Relaxed structures from a DFT study of the reaction HCOOH* → HCOO* + H* on Mo(321) precovered with 3.0 (CH3)3CN per nm²

They can include metastable forms and reference structures, such as a clean host or a free molecule. Learned potentials proposed many of the starting structures, and made any amorphous part.

A slab (C20H45Mo99N5), relaxed in rev-vdW-DF2 with the first 45 atoms held:
169
Lattice="13.6343 0 0 -5.9991 12.2436 0 0 0 25" pbc="T T F"
Mo 0 0 6
Mo 2.363 1.36 6
Mo 4.727 2.721 6
Mo 7.09 4.081 6
Mo 9.453 5.442 6
Mo -1.818 6.802 6
Mo 0.545 8.162 6
Mo 2.909 9.523 6
Mo 5.272 10.883 6
Mo 9.271 0.291 6.841
Mo 11.635 1.652 6.841
Mo 0.364 3.012 6.841
Mo 2.727 4.373 6.841
Mo 5.09 5.733 6.841
Mo 7.453 7.093 6.841
Mo -3.818 8.454 6.841
Mo -1.454 9.814 6.841
Mo 0.909 11.175 6.841
Mo 4.908 0.583 7.683
Mo 7.272 1.943 7.683
Mo 9.635 3.304 7.683
Mo -1.636 4.664 7.683
Mo 0.727 6.025 7.683
Mo 3.09 7.385 7.683
Mo 5.454 8.745 7.683
Mo 7.817 10.106 7.683
Mo -3.454 11.466 7.683
Mo 0.545 0.875 8.525
Mo 2.909 2.235 8.525
Mo 5.272 3.595 8.525
Mo 7.635 4.956 8.525
Mo 9.998 6.316 8.525
Mo -1.272 7.677 8.525
Mo 1.091 9.037 8.525
Mo 3.454 10.397 8.525
Mo 5.817 11.758 8.525
Mo 9.817 1.166 9.366
Mo 12.18 2.526 9.366
Mo 0.909 3.887 9.366
Mo 3.272 5.247 9.366
Mo 5.636 6.608 9.366
Mo 7.999 7.968 9.366
Mo -3.272 9.328 9.366
Mo -0.909 10.689 9.366
Mo 1.454 12.049 9.366
Mo 3.093 0.102 10.239
Mo 5.449 1.48 10.219
Mo 7.815 2.828 10.215
Mo 10.185 4.195 10.213
Mo -1.095 5.551 10.203
Mo 1.28 6.911 10.217
Mo 3.644 8.28 10.217
Mo 6.02 9.646 10.225
Mo -5.254 10.998 10.214
Mo 8.213 5.861 11.037
Mo -0.686 8.573 11.035
Mo 12.398 0.416 11.071
Mo 1.127 1.773 11.099
Mo 3.477 3.132 11.084
Mo 5.836 4.481 11.082
Mo -3.075 7.217 11.062
Mo 1.654 9.924 11.067
Mo 4.035 11.311 11.067
Mo 7.996 0.691 11.851
Mo 10.347 2.074 11.907
Mo -0.884 3.428 11.904
Mo 1.464 4.779 11.88
Mo 3.823 6.128 11.914
Mo 6.197 7.488 11.885
Mo 8.562 8.878 11.915
Mo -2.686 10.219 11.894
Mo -0.34 11.576 11.918
Mo 8.391 3.703 12.744
Mo -0.533 6.461 12.736
Mo 4.194 9.179 12.748
Mo 3.746 0.983 12.794
Mo 6.04 2.38 12.795
Mo 10.725 5.102 12.77
Mo 1.846 7.794 12.776
Mo 6.574 10.488 12.777
Mo -4.686 11.895 12.862
Mo 6.41 5.329 13.436
Mo -2.484 8.069 13.448
Mo 12.811 1.275 13.541
Mo 1.635 2.564 13.549
Mo 8.711 6.689 13.548
Mo 2.243 10.808 13.465
Mo 4.545 12.159 13.461
Mo 3.936 3.956 13.615
Mo -0.162 9.415 13.561
Mo 6.298 0.145 14.245
Mo -0.44 4.259 14.215
Mo 1.836 5.551 14.241
Mo 4.386 6.899 14.225
Mo 6.598 8.272 14.244
Mo 10.888 2.911 14.33
Mo -4.465 9.56 14.254
Mo -2.204 10.977 14.309
Mo 8.521 1.538 14.353
N 0.921 0.868 14.582
N 3.568 5.363 15.346
N 8.357 7.95 15.311
N -0.364 10.672 15.308
N 9.713 2.249 15.798
H 3.235 0.766 15.912
H 2.156 9.845 15.944
H 7.894 10.8 15.949
C 1.053 0.591 16.037
H 8.915 5.385 16.129
H 0.344 8.119 16.097
H -3.419 11.287 16.082
H 6.661 12.038 16.17
C 2.471 0.126 16.389
H 7.195 5.752 16.35
H -2.976 7.118 16.511
C 7.687 11.761 16.461
H -0.246 2.246 16.582
H 1.489 2.649 16.554
H 3.622 2.96 16.571
C 0.121 10.22 16.644
H 1.898 11.485 16.625
H 5.231 3.689 16.736
C 8.519 7.452 16.701
H -1.259 8.537 16.741
C 1.638 10.422 16.739
C 0.762 1.873 16.828
H 1.464 4.604 16.805
C 3.6 5.126 16.814
C 8.201 5.954 16.75
C -0.185 8.731 16.849
C 4.192 3.74 17.098
H -3.415 8.734 17.139
H 5.492 6.145 17.166
H 1.814 6.296 17.249
C -3.673 7.663 17.17
H 6.53 8.199 17.227
H 9.745 0.032 17.285
C 9.686 2.219 17.265
H 4.061 7.207 17.28
H 7.624 1.512 17.362
H 7.782 3.283 17.359
C 2.165 5.256 17.353
H 2.642 0.126 17.477
H 11.331 0.813 17.483
H 11.595 3.232 17.529
H 10.203 4.335 17.489
C 4.451 6.199 17.504
H 7.729 11.594 17.55
C 7.561 8.229 17.618
H -0.432 12.127 17.552
C 8.228 2.354 17.74
H 7.865 9.282 17.693
H 2.027 10.067 17.708
C -0.571 11.049 17.735
C 10.268 0.879 17.75
C 10.547 3.356 17.841
H 8.254 5.578 17.785
H -1.649 10.835 17.756
H 0.825 1.695 17.914
H 0.136 8.405 17.852
H 4.183 3.518 18.178
H -3.535 7.3 18.201
H 2.112 4.984 18.42
H 4.438 6.06 18.598
H 7.556 7.796 18.631
H -0.155 10.806 18.726
H 10.179 0.795 18.846
H 8.169 2.354 18.84
H 10.513 3.346 18.943
